Simulation summary

| formula | symmetry | case | theory | hydrogen interstitial migration energy along the most favorable pathway (machine-learning potential) [eV] |
|---|---|---|---|---|
| ErCu2Ge2 | I4/mmm, no. 139 | ion: H, by: interstitial, directions: 1 | a learned potential (on structures that it relaxed and DFT didn't) | 0.32 |